Computed values

Calculations on an In atom (bonded to 6 O; 3.91 Å from the defect) at interstitial H (charge -1; as a hydroxyl; nearest metals In at 2.6 Å, In at 2.7 Å, In at 2.8 Å, In at 2.9 Å and In at 2.9 Å) in amorphous In-Zn oxide (In:Zn = 5:1) with r2SCAN (remark: not checked against measurements; a learned potential made the glass; it may ionize in a larger cell; metals trap two of the electrons, and in HSE06 such forms are almost never as stable as charge +1; includes a lasting rearrangement of the glass; without the cell's charged background, about 0.2 eV higher per unit of positive charge; with the core hole its sign may differ) yield an initial-state In 1s core-level shift (CLS) from the mean In binding energy in the defect-free film of 0.05 eV and an initial-state In 1s core-level binding energy shift relative to the same atom in the defect-free structure of 0.05 eV.